DFT results

Q: What does RPBE ΔSCF on r²SCAN+rVV10 geometries give for an O atom (in C5O5W; bonded to C; one of 3 alike) of reacted W(CO)6 (split into C5O5W (on W) and CO (on W)) on clean W(110) (surface coverage 0.88 nm⁻²) (remark: its lab check passed, but had no case like this; other products may be lower; a charge-transfer final state, so the main line may lie higher)?
A: The core-level O 1s binding energy (from the Fermi level, calibrated to one measured line) is 532.50 eV.

Task: estimate the HSE06 result for the point defect C_O in cubic dysprosia (remark: a charge may not be stable).
Answer: zero phonon line (electron capture at charge +3) 2.86 eV, relaxation energy (electron capture at charge +3) 1.56 eV, emission peak if radiative (electron capture at charge +3) 1.30 eV and emission width at 300 K (electron capture at charge +3) 0.71 eV

Task: estimate the ωB97X-D3(BJ) result for gaseous AlMe2(dmae) (name: (2-dimethylaminoethoxo)dimethylaluminium).
Answer: Hirshfeld charge on the Al atom 0.46 e, Hirshfeld charge on each methyl ligand -0.24 e and Hirshfeld charge on the 2-dimethylaminoethoxo ligand 0.00 e

Task: estimate the r²SCAN+rVV10//rev-vdW-DF2 result for the fragmentation of surface-bound NH into adsorbed H and N atoms on the Ni-terminated (100) facet of δ-Ni2Si (Miller indices for b < a < c) (remark: the same calculation in rev-vdW-DF2 missed its lab check).
Answer: activation barrier from the adsorbed reactant 1.49 eV

Task: estimate the r²SCAN+rVV10//rev-vdW-DF2 result for CHCHCHCHC* dissociation to CHCCHCHC* + H* at the (111) surface of nickel (remark: not checked against measurements).
Answer: reaction energy (each species adsorbed separately) -0.09 eV

Task: estimate the ωB97M-V//ωB97X-D3(BJ) result for the gas-phase dissociative ionization e⁻ + InHBr2 → InBr2⁺ + H + 2 e⁻ (remark: not checked against measurements).
Answer: thermochemical threshold energy at 0 K 10.61 eV

Q: What does ωB97M-V/SMD//B3LYP-D4 give for aqueous-phase Si–H scission by OH⁻ in the SiH(SiH3)2-H cluster model of Si (2 extra explicit H2O, [etchant] = 1 M, associative pathway) (remark: this method missed its lab check; rough, as its top isn't a saddle)?
A: The gas-phase electronic part of the Gibbs energy barrier at 25 °C is -56.3 kJ/mol, the continuum solvation part of the Gibbs energy barrier at 25 °C is 71.6 kJ/mol, the zero-point part of the Gibbs energy barrier at 25 °C is -1.5 kJ/mol, the thermal enthalpy part of the Gibbs energy barrier at 25 °C is -0.7 kJ/mol and the entropic (-TΔS) part of the Gibbs energy barrier at 25 °C is 49.0 kJ/mol.

Task: estimate the r2SCAN result for Si3Ge (P-4m2) containing 1.5×10²¹ Sb atoms/cm³ in place of 4.17% of the Si atoms (ordered alloy, periodic array of neutral dopants, site beside 2 Si and 2 Ge, at the undoped r2SCAN lattice, site symmetry mm2) (remark: not checked against measurements; another form is close in energy, and other methods may prefer it; rough, as the carriers share unlike valleys).
Answer: mean linear lattice strain if the cell were freed 0.521 %, lattice strain along c if the cell were freed 0.558 %, lattice strain perpendicular to c if the cell were freed 0.502 %, linear lattice strain per dopant density 3.46 Å³ and theoretical change in the band gap from the dopants' lattice strain alone 0.032 eV

Task: estimate the rev-vdW-DF2 result for Ru2B3 (P63/mmc) (remark: not checked against measurements).
Answer: harmonic enthalpy of formation at 298 K -0.334 eV/atom

Task: estimate the LAK result for Ru3Al2B2 (Cmmm, orthorhombic) (r2SCAN-optimized geometry with lattice parameters c < a < b).
Answer: ballistic conductance per area (across the (001) plane) 0.574 ×10¹⁵ S/m², ballistic conductance per area (across the (100) plane) 0.550 ×10¹⁵ S/m², ballistic conductance per area (across the (010) plane) 0.339 ×10¹⁵ S/m², ballistic conductance per area (across the (110) plane) 0.543 ×10¹⁵ S/m², ballistic conductance per area (across the (101) plane) 0.551 ×10¹⁵ S/m² and ballistic conductance per area (across the (011) plane) 0.572 ×10¹⁵ S/m²

Task: estimate the rev-vdW-DF2 result for the reaction MoBr* → Mo* + Br* on Mo(321) (remark: this method missed its lab check; no saddle, as the path falls straight to the products).
Answer: energy of the proposed path's top above the adsorbed reactant 0.08 eV

Q: What does r²SCAN+rVV10 give for S adatom on a freestanding TiS3 monolayer (remark: such values missed their lab check)?
A: The transition level above valence band (+1/0) is 0.07 eV, the transition level below conduction band (+1/0) is 0.45 eV and the transition level relative to the vacuum level (+1/0) is -5.52 eV.

Task: estimate the RPBE//rev-vdW-DF2 result for scission of surface-bound CH2CH into surface-bound CH2 and CH on Ir(111).
Answer: activation barrier from the adsorbed reactant 1.18 eV

Q: What does r²SCAN ΔSCF give for a Zn atom (neighbours O at 2.06, 2.08, 2.26 and 2.31 Å; H at 1.67 Å; nearest metal Zn at 3.14 Å; 1.67 Å from the defect) at an O vacancy holding two H (charge 0; as two H on metals; the missing O was bonded to 2 In and 2 Zn; nearest metals Zn at 1.8 Å, Zn at 2.0 Å, In at 2.2 Å, Ga at 3.4 Å and Ga at 3.5 Å) in InGaZnO4 quenched into the amorphous state at 270 K ps⁻¹ (remark: not checked against measurements; a learned potential made the glass; includes a lasting rearrangement of the glass)?
A: The core-level Zn 2p binding-energy shift (relative to its element's mean in the defect-free film) is 0.28 eV.

Task: estimate the r²SCAN molecular dynamics result for one impact of a neutral 25 eV Ar atom on Si(100)-2×1 fully covered by Cl-Si-Si-Cl dimers (incident along the normal, on a line that passes 0.51 Å from Cl 1.9 Å above the top and 0.27 Å from Si at the top, slab at 0 K, depths below the host's highest atom, negative above it) (remark: one trajectory, not a mean).
Answer: kinetic energy of the projectile (at 1.2 fs) 25.01 eV, kinetic energy of the projectile (at 7.1 fs) 24.93 eV, kinetic energy of the projectile (at 13.1 fs) 23.87 eV, kinetic energy of the projectile (at 19.4 fs) 17.39 eV, kinetic energy of the projectile (at 24.1 fs) 8.49 eV and kinetic energy of the projectile (at 29.8 fs) 3.26 eV

Q: What does ωB97M-V/SMD//B3LYP-D4 give for the third transition state in the aqueous cleavage of the Ti-O bond of Ti(OH)3-OSi(OH)3 (a cluster model of a silicate of Ti) by HCl (3 further explicit waters, etchant at 1 mol/L, its parts already together, a path on which the metal first binds the new group; at this point: Ti-O breaks)?
A: The Ti-O Wiberg bond order (bond to the leaving group) is 0.07, the intrinsic atomic orbital charge on the central Ti is 1.42 e and the intrinsic atomic orbital charge on the leaving O is -0.90 e.

Q: What does HSE06 on r²SCAN geometries give for an Co atom inserted into amorphous SiO2 (in charge state +2, EF = (E_VBM + E_CBM)/2, averaged over the most favourable site per cell) (remark: not checked against measurements; a learned potential made the glass)?
A: The solution energy (against a free Co atom) is -0.97 eV.

Q: What does rev-vdW-DF2 on r²SCAN+rVV10 geometries give for Na/1T-TiS2 monolayer with one upper-face S monovacancy (one Na atom, no substrate) (remark: not checked against measurements)?
A: The barrier to pass through the sheet from where it lands (from above) is 3.72 eV and the barrier to pass through the sheet from where it lands (from below) is 3.68 eV.

Q: What does r²SCAN+rVV10 give for tricarbonyl(cycloheptatriene)molybdenum adsorbed on a full inhibitor layer of butylphosphonic acid (bound by BuPO3H2 + OH* → PC4H10O3* + H2O; 3.4 per nm²) on amorphous SiO2 with 4.1 OH per nm² (1.45 nm² cell) (remark: one patch of a glass that a learned potential made; the slab has a lower form)?
A: The shortest distance from the molecule's H to an inhibitor's O is 2.38 Å, the height of the precursor's Mo above the undisturbed layer's top heavy atom is 0.4 Å and the net Bader charge of the adsorbed molecule is -0.01 e.

Task: estimate the optB88-vdW//rev-vdW-DF2 result for CN adsorbed on Al/Sc-terminated Al3Sc(111) (remark: the same calculation in rev-vdW-DF2 missed its lab check; the surface itself rearranges).
Answer: formation energy (against CH4(g), NH3(g) and H2(g)) 1.64 eV

Q: What does HSE06 ΔSCF on r²SCAN geometries give for a random atom in a-In-Ga-O (cation ratio In:Ga = 2:1) (pristine structure) (remark: not checked against measurements; a learned potential made the glass)?
A: The core-level Ga 2p binding-energy shift (relative to its element's mean in the defect-free film, mean over 4 sites) is 0.03 eV, the core-level Ga 2p binding-energy shift (relative to its element's mean in the defect-free film, lowest of 4 sites) is -0.15 eV, the core-level Ga 2p binding-energy shift (relative to its element's mean in the defect-free film, highest of 4 sites) is 0.25 eV, the scatter (1σ) of the core-level Ga 2p binding-energy shift (over 4 sites) is 0.17 eV, the core-level In 3d binding-energy shift (relative to its element's mean in the defect-free film, mean over 4 sites) is -0.06 eV and the core-level In 3d binding-energy shift (relative to its element's mean in the defect-free film, lowest of 4 sites) is -0.10 eV.

Q: What does HSE06 on r²SCAN geometries give for a hydroxyl's H at interstitial H (charge -1; with two electrons trapped on metals) in a-In-Zn-O (cation ratio In:Zn = 1:5) (remark: such values missed their lab check, which had only other elements; a learned potential made the glass; most sites may ionize in a larger cell; some sites include a lasting rearrangement of the glass; most sites are probably less stable than at charge +1)?
A: The size of the quadrupole coupling C_Q of ²H (mean over 8 sites) is 0.223 MHz, the size of the quadrupole coupling C_Q of ²H (lowest of 8 sites) is 0.145 MHz, the size of the quadrupole coupling C_Q of ²H (highest of 8 sites) is 0.302 MHz, the scatter (1σ) of the size of the quadrupole coupling C_Q of ²H (over 8 sites) is 0.061 MHz, the size of the quadrupole coupling C_Q of ²H (mean over the 3 sites where its O is bonded to 1 In and 2 Zn) is 0.231 MHz and the size of the quadrupole coupling C_Q of ²H (mean over the 3 sites where its O is bonded to 3 Zn) is 0.196 MHz.

Q: What does PBEsol give for the (11-27)[1-100] symmetric tilt grain boundary in hcp Ti (remark: the same calculation in r2SCAN missed its lab check; a lower structure may exist; may depend on the cell's size; the boundary is a wide layer)?
A: The grain boundary energy is 0.728 J/m².

Q: What does PBEsol give for D022 TaNi3 (r²SCAN geometry)?
A: The mean Fermi velocity is 4.93 ×10⁵ m/s.